substitutional C on an O site with added F near the amorphous SiO$_{2}$/amorphous InGaZnO$_{4}$ interface (1.7 Å into the a-InGaZnO$_{4}$ from interface 1) was studied in HISS (remark: one site in one model; the passivant doesn't stay bonded at the defect; includes a wider rearrangement of the stack; not checked against measurements), where its binding energy E$_{b}$ referenced to an isolated F atom, positive for a bound state, with the defect charge unchanged at 0 equals 4.09 eV, its binding energy E$_{b}$ referenced to an isolated F atom, positive for a bound state, with the defect charge unchanged at -1 equals 4.01 eV and its energy released on binding a free F atom, with the Fermi level at the conduction-band minimum of amorphous InGaZnO$_{4}$ equals 4.01 eV. Within DFT-HSE06, an O vacancy with added F near the interface of SiO2 on the polar faces of 4H-SiC (3.1 Å into the amorphous SiO2 from interface 1, the Si face, (0001), of 4H-SiC against SiO2) (remark: one site in one model; not checked against measurements) is found to have a binding energy E$_{b}$ referenced to an isolated F atom, positive for a bound state, with the defect charge unchanged at +1 of 6.83 eV, a binding energy E$_{b}$ referenced to an isolated F atom, positive for a bound state, with the defect charge unchanged at 0 of 4.31 eV, a BE vs. free F atom (E$_{F}$ at 4H-SiC VB edge, positive = bound) of 5.67 eV, a F binding energy E$_{b}$ (free-atom reference, positive if bound, E$_{F}$ at 4H-SiC midgap) of 5.37 eV and an E$_{b}$ vs. free F atom (E$_{F}$ = E$_{c}$ of 4H-SiC, > 0 if bound) of 4.46 eV. Within DFT-r2SCAN, a Si dangling bond (backed by two Si and one O) with added F near the interface of SiO2 on Si0.75Ge0.25(001) strained to Si (0.8 Å into the Si0.75Ge0.25 from interface 2) (remark: one site in one model; the site was built around H, so may be tight; a lower structure may be missing; not checked against measurements) is found to have a binding energy E$_{b}$ referenced to an isolated F atom, positive for a bound state, with the defect charge unchanged at 0 of 5.83 eV, a F BE w.r.t. isolated atom (Fermi level at Si$_{0.75}$Ge$_{0.25}$ VB maximum, positive = bound) of 5.77 eV, an E$_{b}$ vs. free F atom (E$_{F}$ = E$_{v}$ + E$_{g}$/2 in Si$_{0.75}$Ge$_{0.25}$, > 0 if bound) of 5.83 eV and a F removal energy referenced to the free atom at E$_{F}$ = E$_{v}$ + E$_{g}$ of Si$_{0.75}$Ge$_{0.25}$ (positive if bound) of 5.83 eV. the oxygen vacancy with an added fluorine atom near the interface of Al$_{2}$O$_{3}$ deposited on GaN(0001) (1.1 Å into amorphous Al$_{2}$O$_{3}$ from interface 1 (Ga face, (0001), of GaN)) was studied in DFT-HSE06 (remark: one site in one model; not checked against measurements), where its binding energy E$_{b}$ referenced to an isolated F atom, positive for a bound state, with the defect charge unchanged at 0 equals 5.27 eV. Within DFT-HSE06, an O vacancy with added F near the interface of HfO2 on Si(001) (1.1 Å into the amorphous HfO2 from interface 1, the upper (001) face of Si against HfO2) (remark: one site in one model; includes a wider rearrangement of the stack; not checked against measurements) is found to have a binding energy E$_{b}$ referenced to an isolated F atom, positive for a bound state, with the defect charge unchanged at 0 of 4.20 eV and a binding energy E$_{b}$ with respect to a free F atom (E$_{F}$ at the Si CBM, E$_{b}$ > 0 if bound) of 5.06 eV. a Ge dangling bond (backed by three Ge) with added F near the interface of GeO2 on Ge(001) (model 2) (2.3 Å into the Ge from interface 1) was studied in DFT-HSE06 (remark: one site in one model; the site was built around H, so may be tight; a lower structure may be missing; not checked against measurements), where its binding energy E$_{b}$ referenced to an isolated F atom, positive for a bound state, with the defect charge unchanged at 0 equals 4.66 eV, its energy gained on binding a free fluorine atom when the Fermi level lies at the valence band maximum of germanium equals 4.64 eV, its BE relative to gas-phase atomic F (E$_{F}$ = (E$_{C}$ + E$_{V}$)/2 of Ge, positive = favorable binding) equals 4.31 eV and its binding energy E$_{b}$ with respect to a free F atom (E$_{F}$ at the Ge CBM, E$_{b}$ > 0 if bound) equals 3.97 eV. missing O atom with F added, near the boundary of amorphous Al$_{2}$O$_{3}$ on amorphous SiO$_{2}$ (1.2 Å into the a-Al$_{2}$O$_{3}$ from interface 2) was studied in HISS (remark: one site in one model; a lower structure may be missing; not checked against measurements), where its dissociation energy for release of a free F atom, E$_{F}$ = E$_{VBM}$ of a-Al$_{2}$O$_{3}$ equals 1.95 eV and its energy required to remove the F atom to a free atom, with the Fermi level at midgap of amorphous Al$_{2}$O$_{3}$ equals 5.20 eV. Within DFT-r2SCAN, an O vacancy with added F near the interface of monoclinic HfO2(001) on amorphous SiO2 (2.5 Å into the monoclinic HfO2 from interface 1) (remark: one site in one model; not checked against measurements) is found to have a binding energy E$_{b}$ referenced to an isolated F atom, positive for a bound state, with the defect charge unchanged at +1 of 6.96 eV, a binding energy (positive if bound) relative to a free F atom (Fermi level at the VBM of monoclinic HfO2) of 4.15 eV, a binding energy (positive if bound) relative to a free F atom (Fermi level at mid-gap of monoclinic HfO2) of 6.44 eV and a binding energy (positive if bound) relative to a free F atom (Fermi level at the CBM of monoclinic HfO2) of 4.80 eV.